Calculated properties

At the r2SCAN meta-GGA level, TiOsSi (Ima2) shows an ε_2 at 3 eV excluding the intraband (Drude) term of 23 and an ε_2 at 5 eV excluding the intraband (Drude) term of 9.8. According to r2SCAN meta-GGA, Sr3Mn2Cu2As4 (P-3m1) has a ΔE_f of -0.94 eV per atom. At the r2SCAN meta-GGA level, Mg5Pt4Ge (P4/mmm) shows a V_zz at the Ge nucleus of 1.00 ×10²¹ V/m², a Ge-site field-gradient asymmetry parameter of 0.00, a modulus of the germanium nuclear quadrupole coupling e²Qq/h of 4.72 MHz and a highest ν_NQR(Ge) of 0.786 MHz. At the r2SCAN meta-GGA level, CaSiP2 (P41212) shows a pressure derivative of the band gap of -10.1 meV/GPa, a calculated band gap volume deformation potential of 0.65 eV, a calculated direct band gap deformation potential ∂E_g,dir/∂ln V of 0.65 eV and a bulk modulus of elasticity of 64.6 GPa.